First-principles data

TiCr5Ga2 in P-4m2 (at 600 K) was studied in DFT-r2SCAN (remark: metallic, and in good metals electrons carry most of the heat; the lattice part leaves out scattering by electrons, so may be too high), where its lattice thermal conductivity κL equals 5.8 W/(m·K), its isotopically pure κph equals 5.9 W/(m·K), its lattice thermal conductivity at a grain size of 100 nm equals 5.0 W/(m·K), its thermal diffusivity α (lattice only) equals 2.0 mm²/s, its constant-volume volumetric heat capacity ρc_v equals 2.82 MJ/(m³ K) and its heat-capacity-weighted anharmonic linewidth-to-frequency ratio in percent equals 0.97.
Mo3NZn2 in P4_132 was studied in DFT-r2SCAN (remark: without LO-TO splitting), where its highest phonon wavenumber at q = 0 (without LO–TO splitting) equals 585 1/cm.